Computed values

Compound; Space group; Case; Method; Remark; Result
4H-silicon carbide; -; (O_C–V_C) defect complex, on the hexagonal site of C and the quasi-cubic site of C, net spin 1 μB at charge +3 and 0 μB at charge +2; DD-r2SCAN; "one charge is never the lowest (negative U); the pair isn't bound at some charges"; "charge-state transition level (3+/2+) referenced to the VBM 0.44 eV; charge-state transition level (3+/2+) under the CBM 3.07 eV"
amorphous oxide with a metal composition of In:Ga:Zn = 2:3:1; -; "11 O atoms (those within 4 Å of the defect) at an O vacancy (charge 0; the missing O was bonded to 3 In; nearest metals In at 1.4 Å, In at 2.1 Å, In at 2.2 Å, Ga at 3.1 Å and Zn at 3.3 Å)"; DFT (r2SCAN); "not checked against measurements; a learned potential made the glass"; average O 1s XPS binding-energy shift (initial-state approximation, referenced to the same atoms without the defect) 0.07 eV
Mo; Im-3m; ordered alloy with Ir on 1 of 16 Mo sites, neutral Mo15Ir cell of symmetry Pm-3m, in tension along [100], other stresses relaxed; DFT (r2SCAN); -; "strain energy at 1% tensile strain 1.7 meV atom⁻¹; strain energy at 2.5% tensile strain 10.4 meV atom⁻¹; strain energy at 5% tensile strain 39.5 meV atom⁻¹; strain energy at 7.5% tensile strain 83.0 meV atom⁻¹; strain energy at 10% tensile strain 136.1 meV atom⁻¹; strain energy at 11.2% tensile strain 164.6 meV atom⁻¹"
the aqueous cleavage of the Al-N bond of AlCl2(H2O)-NH2 (a cluster model of AlN) by OH⁻; -; 3 further explicit waters, etchant at 1 mol/L, hydrolysis; DLPNO-CCSD(T)/CBS//B3LYP-D4 plus ωB97M-V/SMD solvation; "this method missed its lab check; the metal has fewer neighbors than in many solids, so may react far more easily than its film; the metal may hold too few waters; ωB97M-V's barriers on metals are below measured ones"; "Gibbs free energy barrier at 25 °C (largest rise from the reactants or any preceding minimum) 27.3 kJ/mol; per-bond log10 TST rate (rate in s⁻¹) for 1 M etchant at T = 25 °C 8.0"